G0W0@ωB97X-D3(BJ)//ωB97X-D3(BJ) run on gaseous InMe(dmae), name: (2-dimethylaminoethoxo)(methyl)indium (remark: not checked against measurements) finished: binding energy of occupied level 19, counted from the highest, with levels of like energy grouped = 17.0 eV, binding energy of occupied level 20, counted from the highest, with levels of like energy grouped = 19.3 eV, binding energy of occupied level 21, counted from the highest, with levels of like energy grouped = 21.1 eV, binding energy of occupied level 22, counted from the highest, with levels of like energy grouped = 21.2 eV, binding energy of occupied level 23, counted from the highest, with levels of like energy grouped = 21.2 eV, binding energy of occupied level 24, counted from the highest, with levels of like energy grouped = 23.2 eV
G0W0@ωB97X-D3(BJ)//ωB97X-D3(BJ) run on gaseous Si(OH)2(OEt), name: ethoxodihydroxosilicon (remark: not checked against measurements) finished: binding energy of occupied level 19, counted from the highest, with levels of like energy grouped = 31.2 eV, binding energy of occupied level 20, counted from the highest, with levels of like energy grouped = 31.8 eV
G0W0@ωB97X-D3(BJ)//ωB97X-D3(BJ) run on gaseous ZrF2(NMe2)2, name: bis(dimethylamido)difluorozirconium (remark: not checked against measurements) finished: binding energy of occupied level 19, counted from the highest, with levels of like energy grouped = 37.1 eV, binding energy of occupied level 20, counted from the highest, with levels of like energy grouped = 38.0 eV
G0W0@ωB97X-D3(BJ)//ωB97X-D3(BJ) run on gaseous Ta(tBu)F4, name: (tert-butyl)tetrafluorotantalum (remark: not checked against measurements) finished: binding energy of occupied level 19, counted from the highest, with levels of like energy grouped = 25.9 eV, binding energy of occupied level 20, counted from the highest, with levels of like energy grouped = 35.8 eV, binding energy of occupied level 21, counted from the highest, with levels of like energy grouped = 36.6 eV
G0W0@ωB97X-D3(BJ)//ωB97X-D3(BJ) run on gaseous CuF(vtms), name: fluoro(vinyltrimethylsilane)copper (remark: not checked against measurements) finished: binding energy of occupied level 19, counted from the highest, with levels of like energy grouped = 20.1 eV, binding energy of occupied level 20, counted from the highest, with levels of like energy grouped = 22.4 eV, binding energy of occupied level 21, counted from the highest, with levels of like energy grouped = 23.3 eV, binding energy of occupied level 22, counted from the highest, with levels of like energy grouped = 25.4 eV, binding energy of occupied level 23, counted from the highest, with levels of like energy grouped = 32.6 eV
G0W0@ωB97X-D3(BJ)//ωB97X-D3(BJ) run on gaseous IrO2Cl2, name: dichlorodioxoiridium (remark: not checked against measurements) finished: binding energy of occupied level 19, counted from the highest, with levels of like energy grouped = 29.9 eV, binding energy of occupied level 20, counted from the highest, with levels of like energy grouped = 30.7 eV
G0W0@ωB97X-D3(BJ)//ωB97X-D3(BJ) run on gaseous Hf(NiPr2)(OMe)3, name: (diisopropylamido)trimethoxohafnium (remark: not checked against measurements) finished: binding energy of occupied level 19, counted from the highest, with levels of like energy grouped = 16.1 eV, binding energy of occupied level 20, counted from the highest, with levels of like energy grouped = 18.2 eV, binding energy of occupied level 21, counted from the highest, with levels of like energy grouped = 19.1 eV, binding energy of occupied level 22, counted from the highest, with levels of like energy grouped = 21.7 eV, binding energy of occupied level 23, counted from the highest, with levels of like energy grouped = 22.1 eV, binding energy of occupied level 24, counted from the highest, with levels of like energy grouped = 22.7 eV
G0W0@ωB97X-D3(BJ)//ωB97X-D3(BJ) run on gaseous Ta(CH2SiMe3)Cl4, name: tetrachloro(trimethylsilylmethyl)tantalum (remark: not checked against measurements) finished: binding energy of occupied level 19, counted from the highest, with levels of like energy grouped = 23.3 eV, binding energy of occupied level 20, counted from the highest, with levels of like energy grouped = 24.5 eV, binding energy of occupied level 21, counted from the highest, with levels of like energy grouped = 25.3 eV
G0W0@ωB97X-D3(BJ)//ωB97X-D3(BJ) run on gaseous Pt(OAc)2, name: bis(acetato)platinum (remark: not checked against measurements) finished: binding energy of occupied level 19, counted from the highest, with levels of like energy grouped = 24.7 eV, binding energy of occupied level 20, counted from the highest, with levels of like energy grouped = 30.6 eV, binding energy of occupied level 21, counted from the highest, with levels of like energy grouped = 33.9 eV
G0W0@ωB97X-D3(BJ)//ωB97X-D3(BJ) run on gaseous Mo(EtCp), name: (ethylcyclopentadienyl)molybdenum (remark: not checked against measurements) finished: binding energy of occupied level 19, counted from the highest, with levels of like energy grouped = 20.2 eV, binding energy of occupied level 20, counted from the highest, with levels of like energy grouped = 22.0 eV, binding energy of occupied level 21, counted from the highest, with levels of like energy grouped = 24.5 eV, binding energy of occupied level 22, counted from the highest, with levels of like energy grouped = 26.5 eV
G0W0@ωB97X-D3(BJ)//ωB97X-D3(BJ) run on gaseous RuH(hfac)(CO)2, name: dicarbonyl(hexafluoroacetylacetonato)hydridoruthenium (remark: not checked against measurements) finished: binding energy of occupied level 19, counted from the highest, with levels of like energy grouped = 17.3 eV, binding energy of occupied level 20, counted from the highest, with levels of like energy grouped = 17.7 eV, binding energy of occupied level 21, counted from the highest, with levels of like energy grouped = 18.6 eV, binding energy of occupied level 22, counted from the highest, with levels of like energy grouped = 18.8 eV, binding energy of occupied level 23, counted from the highest, with levels of like energy grouped = 19.5 eV, binding energy of occupied level 24, counted from the highest, with levels of like energy grouped = 20.6 eV